Calculated properties

* α-aluminum(III) oxide, complex of an O monovacancy and H in an interstitial position, charge 0, spin 1/2, about C1 symmetry, nucleus: Al with 1 H at 1.65 Å and 5 O at 1.85 to 2.00 Å, 3.43 Å from the atom with the most spin: DFT-HSE06 (remark: this charge is never the stable one; the isotropic part lacks core polarization) smallest-magnitude principal component of A(²⁷Al) 231 MHz, ²⁷Al principal hyperfine constant A_ii (middle in magnitude) 231 MHz, largest-magnitude principal value of the ²⁷Al hyperfine tensor 265 MHz
* aluminium nitride, C dopant on an Al site, charge 0, spin 1/2, about Cs symmetry, nucleus: Al with 4 N at 1.87 to 2.00 Å, 3.08 Å from the atom with the most spin, mean of 2 alike: DFT-HSE06 (remark: the isotropic part lacks core polarization) smallest-magnitude principal component of A(²⁷Al) 18.1 MHz, ²⁷Al principal hyperfine constant A_ii (middle in magnitude) 18.7 MHz, largest-magnitude principal value of the ²⁷Al hyperfine tensor 23.4 MHz